- dimer-reconstructed Si(100)-(2×1) surface with each dimer atom capped by one Br, etch step (*Si)2SiBr2 + Br(g) → (*Si)SiBr3 + *Si• (Br• breaking the Si-Si back bond; once the site has reacted with 1 Br2), 1.18 nm² cell: rev-vdW-DF2//r2SCAN+rVV10 (remark: not checked against measurements; includes the strain of a crowded layer; its electronic state is in doubt; one ligand starts as a bridge to another atom; other bonds change too; without the halogen atom's spin-orbit coupling) binding energy of the reactant on the surface before reaction (negative if bound) -0.52 eV
- clean adatom-covered Ge(111)-(2×2) surface, reaction B2H6(g) → BH3* + BH3(g) (dissociative adsorption; one BH3 stays on the Ge rest atom) at an adatom and the nearest rest atom (bare Ge and bare Ge), 1.66 nm² cell: r2SCAN+rVV10 (remark: not checked against measurements) pre-reaction adsorption energy, negative when bound -0.29 eV, reaction energy with both reactants and products at infinite separation 0.89 eV
- NH<sub>2</sub>-functionalized α-cristobalite SiO<sub>2</sub>(101) with 4.9 groups/nm², reaction N-H* + AlCl3 → N-AlCl2* + HCl (first ligand exchange), 1.63 nm² cell: ωB97M-V//r2SCAN+rVV10 (remark: not checked against measurements; the surface is metastable, as it has a lower form) pre-reaction adsorption energy, negative when bound -2.30 eV, reaction energy with both reactants and products at infinite separation -0.91 eV, reaction energy at the most stable site found, from separated reactants to separated products -0.96 eV, reaction energy to the adsorbed product state, referenced to the separated reactants, before desorption -1.29 eV, energy of desorption of the gaseous product 0.38 eV
- otherwise hydrogen-terminated Si(001) 2x1 surface, reaction SiH3CH3(g) → SiH2CH3* + H* (dissociative adsorption) at the two atoms of one dimer (bare Ge and bare Ge), 2.36 nm² cell: RPBE//r2SCAN+rVV10 (remark: not checked against measurements) pre-reaction adsorption energy, negative when bound 0.04 eV, energy of the product relative to the separated reactants -1.03 eV
- unmodified α-MoO<sub>3</sub>(010) surface, ligand transfer O* + TiF4 → O-TiF3* + F*, which hands F to a top Mo atom (originally bonded to 6 O), 1.29 nm² cell: ωB97M-V//r2SCAN+rVV10 (remark: not checked against measurements; the slab may be too thin) binding energy of the reactant on the surface before reaction (negative if bound) -0.47 eV, E(product) − E(separated reactants) 0.65 eV
- 4H-SiC(0001), with one OH on each top Si atom, etch step (*C)3Si(OH) + HBr(g) → (*C)3SiBr + H2O(g) (HBr replacing OH), 0.98 nm² cell: rev-vdW-DF2//r2SCAN+rVV10 (remark: not checked against measurements; on the hexagonally stacked one of this polytype's two terraces) initial-state adsorption energy E<sub>ad</sub> (negative for binding) -0.28 eV, E<sub>rxn</sub> (non-interacting products minus non-interacting reactants) 0.45 eV, E(adsorbed products) − E(separated reactants) 0.00 eV, desorption energy E<sub>des</sub> of the volatile product 0.45 eV
- pristine monoclinic HfO<sub>2</sub>(001), etch step NF3(g) → F (on 2 Hf) + NF2 (on 1 Hf) (NF3 breaking its N-F bond), 1.06 nm² cell: RPBE//r2SCAN+rVV10 (remark: not checked against measurements; the surface is metastable, as it has a lower form) binding energy of the reactant on the surface before reaction (negative if bound) 0.24 eV, E(product) − E(separated reactants) -0.13 eV
- β-Si<sub>3</sub>N<sub>4</sub>(0001) surface with 6.0 NH<sub>2</sub>/nm² and 6.0 NH/nm², reaction N-H* + SiPh(OMe)3 → N-SiPh(OMe)2* + MeOH (first ligand exchange), 1.50 nm² cell: rev-vdW-DF2//r2SCAN+rVV10 (remark: not checked against measurements) pre-reaction adsorption energy, negative when bound -0.66 eV, reaction energy with both reactants and products at infinite separation -0.11 eV, reaction energy at the most stable site found, from separated reactants to separated products -0.16 eV, reaction energy to the adsorbed product state, referenced to the separated reactants, before desorption -0.52 eV, energy of desorption of the gaseous product 0.42 eV
- α-AlF3(01-12) with one added AlF3 unit, ligand transfer F* + AlCl(CH3)2 → CH3* + AlFCl(CH3), which hands CH3 to the added Al atom (originally bonded to 5 F; already with 2 CH3 in place of as many F), 1.92 nm² cell: ωB97M-V//r2SCAN+rVV10 (remark: not checked against measurements) binding energy of the reactant on the surface before reaction (negative if bound) -2.24 eV